At the PBEsol level, tin as a solute on the (0001) face of ruthenium metal (P6_3/mmc) (Sn as a ledge adatom at the close-packed B ledge (triangular riser), line density 1/(8.1 Å), unreconstructed (01-19) vicinal face, terraces of mean width 10.5 Å bounded alternately by A and B ledges) shows a z − z(unrelaxed step edge) of 0.09 Å, a Δx from the unrelaxed step edge (+x towards the lower terrace) of 2.34 Å and a nearest Sn–Ru separation of 2.74 Å.
At the PBEsol level, adsorbed atomic Cl on the (100) surface of Cu (Fm-3m) (unreconstructed, with the step along [011], on the vicinal (9 -1 1) surface with terraces 11.4 Å wide, one Cl per 7.6 Å of step, with Cl at the step, bonded to 1 Cu of the step's edge) shows a z − z(unrelaxed step edge) of 1.76 Å, a Δx from the unrelaxed step edge (+x towards the lower terrace) of 1.05 Å and a nearest Cl–Cu separation of 2.11 Å.
According to PBEsol, atomic H_ads on the (111) face of platinum (Fm-3m) (H adsorbed at the close-packed B step (triangular microfacet), coordinated to 2 Pt at its upper edge and 1 at its base, one adsorbate every 8.3 Å along the step, unreconstructed stepped (332) with 12.8 Å wide terraces) has a z − z(unrelaxed step edge) of -0.22 Å, a Δx from the unrelaxed step edge (+x towards the lower terrace) of 0.90 Å and a nearest H–Pt separation of 1.83 Å.
At the PBEsol level, the solute Ru on the (110) surface of Mo (Im-3m) (unreconstructed, with the step along [1-11], on the vicinal (5 4 -1) surface with terraces 11.5 Å wide, one Ru per 8.1 Å of step, with Ru attached to the step as an adatom) shows a z − z(unrelaxed step edge) of -0.36 Å, a Δx from the unrelaxed step edge (+x towards the lower terrace) of 2.42 Å and a nearest Ru–Mo separation of 2.38 Å.
According to PBEsol, atomic Cl_ads on the (111) face of elemental silver (Fm-3m) (Cl in an hcp hollow at the {100}-microfaceted (A) step of unreconstructed (557), coordinated to 2 step-edge Ag and 1 terrace Ag, terrace width 14.1 Å, Cl spacing 8.6 Å along the step) has a z − z(unrelaxed step edge) of 1.87 Å, a Δx from the unrelaxed step edge (+x towards the lower terrace) of -0.54 Å and a nearest Cl–Ag separation of 2.52 Å.
According to PBEsol, atomic O_ads on the (111) face of rhodium metal (Fm-3m) (fcc-site O* at the step with bonds to 2 Rh(edge) and 1 Rh(terrace), 1 O* per 8.0 Å of close-packed B step (triangular microfacet), unreconstructed vicinal (332), 12.3 Å terraces) has a z − z(unrelaxed step edge) of 1.22 Å, a Δx from the unrelaxed step edge (+x towards the lower terrace) of -0.75 Å and a nearest O–Rh separation of 1.98 Å.
At the PBEsol level, the solute In on the (111) surface of Pd (Fm-3m) (unreconstructed, with the B step (close-packed, with a triangular microfacet), on the vicinal (332) surface with terraces 12.7 Å wide, one In per 8.2 Å of step, with In attached to the step as an adatom) shows a z − z(unrelaxed step edge) of -0.05 Å, a Δx from the unrelaxed step edge (+x towards the lower terrace) of 2.28 Å and a nearest In–Pd separation of 2.67 Å.
According to PBEsol, silver as a solute on the (111) face of nickel (Fm-3m) (surface: unreconstructed (557), step type: A, terrace width: 12.0 Å, step length per Ag: 7.3 Å, substitution site: step-foot Ni (top layer)) has a z − z(unrelaxed step edge) of -1.59 Å, a Δx from the unrelaxed step edge (+x towards the lower terrace) of 1.53 Å and a nearest Ag–Ni separation of 2.46 Å.